Calculated properties

We ran LDA on r²SCAN+rVV10 geometries on an orthorhombic (Pca2_1) Hf0.5Zr0.5O2(001) ferroelectric capacitor with Ti-terminated TiN(111) electrodes at zero bias (8 cation layers, ordered alloy, rock-salt TiN pseudomorphic to the film, abrupt, single domain, P = 0 for cubic fluorite, 1/2 O vacancy per outermost top-interface cation, P pointing at the top interface) (remark: the same calculation in HSE06 missed its lab check; the film became distorted at an interface) and found that its electron barrier height for polarization directed away from the interface is 0.80 eV and its φ_Bn at the interface where P points from the film into the electrode is 0.32 eV.
We ran r²SCAN+rVV10 on an orthorhombic (Pca2_1) Hf0.5Zr0.5O2(001) ferroelectric capacitor with W(110) electrodes at zero bias (8 cation monolayers, chemically ordered alloy, epitaxially strained bcc W, ideal abrupt monodomain, nonpolar reference cubic fluorite, Pt substituted for the electrode metal in the plane next to the film at the top interface, P pointing into the top interface) (remark: the same calculation in HSE06 missed its lab check; an electrode reconstructed) and found that its electron barrier height for polarization directed away from the interface is 1.75 eV, its φ_Bn at the interface where P points from the film into the electrode is 3.15 eV, its hole Schottky barrier height with polarization pointing away from the interface is 2.91 eV and its hole Schottky barrier height with polarization pointing toward the interface is 1.52 eV.
When an orthorhombic (Pca2_1) Hf0.5Zr0.5O2(111) ferroelectric capacitor with Ru(0001) electrodes at zero bias (6 cation planes thick, ordered alloy, hcp Ru strained to fit the film, abrupt single-domain model, polarization counted from cubic fluorite, with Hf in place of all the outermost cations at its top interface, polarized away from the top interface) is calculated with PBEsol on r²SCAN+rVV10 geometries (remark: the same calculation in HSE06 missed its lab check), the electron barrier height for polarization directed away from the interface is 1.49 eV, the φ_Bn at the interface where P points from the film into the electrode is 1.75 eV, the hole Schottky barrier height with polarization pointing away from the interface is 2.53 eV and the hole Schottky barrier height with polarization pointing toward the interface is 2.27 eV.
We ran PBEsol on r²SCAN+rVV10 geometries on a shorted MIM capacitor with a wurtzite Al0.67Sc0.33N(0001) dielectric and Mo(110) electrodes (8 cation planes thick, ordered alloy with zigzag chains of the rarer cation, bcc Mo strained to fit the film, abrupt single-domain model, with Ta in place of the metal of the electrode's first plane at its top interface, polarized away from the top interface) (remark: the same calculation in HSE06 missed its lab check) and found that its electron barrier height for polarization directed away from the interface is 0.56 eV, its φ_Bn at the interface where P points from the film into the electrode is 1.21 eV, its hole Schottky barrier height with polarization pointing away from the interface is 2.32 eV and its hole Schottky barrier height with polarization pointing toward the interface is 1.67 eV.
We ran LDA on r²SCAN+rVV10 geometries on a zero-bias junction of w-Al0.67Sc0.33N(0001) with Ti-terminated TiN(111) on both sides (8 cation planes thick, ordered alloy with zigzag chains of the rarer cation, rock-salt TiN strained to fit the film, single domain, with Ga in place of all the outermost cations at its top interface, polarized toward the top interface) (remark: the same calculation in HSE06 missed its lab check; the electrode is strained by up to 5.6%; an interface reacted) and found that its electron barrier height for polarization directed away from the interface is 0.33 eV, its φ_Bn at the interface where P points from the film into the electrode is 0.37 eV, its hole Schottky barrier height with polarization pointing away from the interface is 2.36 eV and its hole Schottky barrier height with polarization pointing toward the interface is 2.32 eV.
When an orthorhombic (Pca2_1) HfO2(001) ferroelectric capacitor with Ti-terminated TiB2(0001) electrodes at zero bias (thickness 8 cation planes, AlB2-structured TiB2 strained in plane to the ferroelectric, atomically sharp interfaces, monodomain, polarization with respect to the cubic fluorite phase) is calculated with r²SCAN+rVV10 (remark: the same calculation in HSE06 missed its lab check), the electron barrier height for polarization directed away from the interface is 1.09 eV, the φ_Bn at the interface where P points from the film into the electrode is 0.65 eV, the hole Schottky barrier height with polarization pointing away from the interface is 3.85 eV and the hole Schottky barrier height with polarization pointing toward the interface is 4.28 eV.